Computed values

Calculations on Gd on Al's site in Al8SbAs7 (F-43m) (an ordered alloy, on the 16e site with 4 As neighbours at a mean 2.48 Å) with r2SCAN yield a Q_Bader(Gd), q = 0 of 1.69 e.